1. hexagonal Ga1 N3 Zr4 [P6₃/mmc], neutral V_Ga defect, 48-atom host supercell, chemical potentials taken from the elemental phases: DFT-HSE06 (remark: doubtful: it includes the strain energy of another functional's geometry) formation enthalpy 3.34 eV
2. monoclinic Ni1 O5 Se2 [C2/c], neutral V_O defect (site 1 of 3), 32-atom host supercell, chemical potentials taken from the elemental phases: r2SCAN+rVV10 formation enthalpy 1.70 eV
3. hexagonal C2 S1 Sb1 Zr4 [P-6m2], neutral V_Zr defect (site 2 of 2), 32-atom host supercell, chemical potentials taken from the elemental phases: AM05 (remark: doubtful: it includes the strain energy of another functional's geometry) formation enthalpy 4.54 eV
4. Mo2P3 [P-6m2], neutral Mo vacancy, 35-atom cell, P-rich: DFT-PBEsol formation enthalpy 2.17 eV
5. tetragonal Ba2 Pd4 Sc1 Sn3 [P-4m2], neutral Sc_Pd defect (site 3 of 3), 30-atom host supercell, chemical potentials taken from the elemental phases: DFT-HSE06 (remark: doubtful: it includes the strain energy of another functional's geometry) formation enthalpy 2.24 eV
6. trigonal C1 Hf1 W1 [P31m], neutral W_Hf defect, 27-atom host supercell, chemical potentials taken from the elemental phases: DFT-HSE06 (remark: doubtful: it includes the strain energy of another functional's geometry) formation enthalpy 0.89 eV
7. SnGeSi6 [Amm2], neutral Ge vacancy, 64-atom cell, from the pure elements: DFT-PBEsol (remark: doubtful) formation enthalpy 2.98 eV
8. trigonal Pt3 S1 Se9 Sn2 [P3m1], neutral V_Se defect (site 7 of 9), 45-atom host supercell, chemical potentials taken from the elemental phases: HSE06+D3(BJ) (remark: doubtful: it includes the strain energy of another functional's geometry) formation enthalpy 1.72 eV
9. monoclinic Ge8 Si1 Sn3 [Cm], neutral Snᵢ defect, 36-atom host supercell, chemical potentials taken from the elemental phases: DFT-r2SCAN (remark: doubtful) formation enthalpy 3.08 eV
10. pyrite-type PdN₂ [Pa-3], neutral Liᵢ defect, Pd-rich limit, 48-atom supercell: DFT-HSE06 (remark: doubtful: it includes the strain energy of another functional's geometry) formation enthalpy 0.23 eV
11. tetragonal Br4 Cs2 I2 Tc1 [I4/mmm], neutral V_I defect, 36-atom host supercell, chemical potentials taken from the elemental phases: DFT-PBEsol (remark: doubtful: a missing or small moment may come from starting with too little spin, or none) formation enthalpy 0.84 eV
12. triclinic ordered In₀.₁₂₅Ga₀.₈₇₅Te₀.₂₅Se₀.₇₅ [P1], neutral V_Ga defect (site 1 of 7), 32-atom host supercell, chemical potentials taken from the elemental phases: PBEsol+D3(BJ) (remark: doubtful: it includes the strain energy of another functional's geometry) formation enthalpy 2.77 eV
13. orthorhombic Br1 Cl1 [Cmcm], neutral V_Br defect, Br-rich limit, 32-atom supercell: SOGGA11 (remark: doubtful: it includes the strain energy of another functional's geometry) formation enthalpy -0.72 eV
14. orthorhombic Fe1 Ir4 Ru1 [Pmmm], neutral V_Ru defect, 36-atom host supercell, chemical potentials taken from the elemental phases: DFT-r2SCAN formation enthalpy 2.11 eV
15. tetragonal Mn1 Nb8 [I4/mmm], neutral V_Nb defect (14-fold site), Mn-rich limit, 27-atom supercell: DFT-r2SCAN formation enthalpy 3.42 eV
16. Sn2SSe3 [Pmn21], neutral Se-on-S antisite, 24-atom cell, from the pure elements: PET-MAD-S 1.6+D3(BJ) (machine-learned potential) formation enthalpy 0.21 eV
17. rhombohedral In1 O3 Sc1 [R3], neutral V_In defect (site 2 of 2), 40-atom host supercell, chemical potentials taken from the elemental phases: DFT-r2SCAN formation enthalpy 8.09 eV
18. orthorhombic B4 Mo1 Nb1 W2 [Amm2], neutral V_B defect (site 1 of 3), 24-atom host supercell, chemical potentials taken from the elemental phases: PET-MAD-S 1.6 (machine-learned potential) formation enthalpy 1.35 eV
19. monoclinic ordered In₀.₂₅Al₀.₇₅P₀.₇₅As₀.₂₅ [Cm], neutral V_In defect, 48-atom host supercell, chemical potentials taken from the elemental phases: DFT-r2SCAN formation enthalpy 4.62 eV
20. monoclinic Cr1 Cu1 O2 [C2/m], neutral Cu_Cr defect, 32-atom host supercell, chemical potentials taken from the elemental phases: DFT-HSE06 (remark: doubtful: it includes the strain energy of another functional's geometry) formation enthalpy 5.31 eV
21. tetragonal Ca2 Ga3 Hf1 Pt4 [P-4m2], neutral V_Pt defect (site 1 of 3), 30-atom host supercell, chemical potentials taken from the elemental phases: DFT-HSE06 (remark: doubtful: it includes the strain energy of another functional's geometry) formation enthalpy 2.24 eV
22. tetragonal Fe7 Ga1 [I4/mmm], neutral V_Ga defect, Ga-rich limit, 32-atom supercell: r2SCAN+rVV10 (remark: doubtful: it includes the strain energy of another functional's geometry) formation enthalpy 2.96 eV
23. Hg6SeTe5 [P2], neutral Se-on-Te antisite (site 2 of 3), 24-atom cell, from the pure elements: DFT-r2SCAN formation enthalpy -0.14 eV
24. triclinic C4 Ga1 V8 [P-1], neutral v_C defect (site 2 of 2), 26-atom host supercell, chemical potentials taken from the elemental phases: r2SCAN+D3(BJ)-ATM (remark: doubtful: it includes the strain energy of another functional's geometry) formation enthalpy 2.65 eV
25. cubic Al1 Cu1 Sc1 Zn1 [F-43m], neutral Sc_Cu defect, 32-atom host supercell, chemical potentials taken from the elemental phases: DFT (LDA) (remark: doubtful: it includes the strain energy of another functional's geometry) formation enthalpy 1.27 eV
26. rhombohedral Ge1 Mg1 O6 Y2 [R-3], neutral V_Ge defect, 40-atom host supercell, chemical potentials taken from the elemental phases: DFT-PBEsol formation enthalpy 10.68 eV
27. Rb5H3Cl2 [C2/m], neutral H vacancy (6-fold site), 30-atom cell, from the pure elements: DFT-PBEsol formation enthalpy 0.90 eV
28. hexagonal Al3 Ca2 Pt1 [P6₃/mmc], neutral Bᵢ defect, 36-atom host supercell, chemical potentials taken from the elemental phases: DFT-r2SCAN formation enthalpy 1.61 eV
29. K4W2OCl10 [I4/mmm], neutral K vacancy (10-fold site), 34-atom cell, from the pure elements: DFT (LDA) (remark: doubtful: it includes the strain energy of another functional's geometry) formation enthalpy 2.80 eV
30. trigonal Al1 Pd4 Zn1 Zr2 [P-3m1], neutral Zr_Al defect, 72-atom host supercell, chemical potentials taken from the elemental phases: DFT-r2SCAN (remark: doubtful) formation enthalpy 1.40 eV
31. orthorhombic ordered HgS₀.₂₅Se₀.₇₅ [Pmm2], neutral V_Hg defect (next to 1 S and 3 Se), 32-atom host supercell, chemical potentials taken from the elemental phases: DFT-r2SCAN (remark: doubtful) formation enthalpy 2.04 eV
32. tetragonal Mo8 W1 [I4/mmm], neutral Cᵢ defect, W-rich limit, 27-atom supercell: DFT-HSE06 (remark: doubtful: it includes the strain energy of another functional's geometry) formation enthalpy 1.65 eV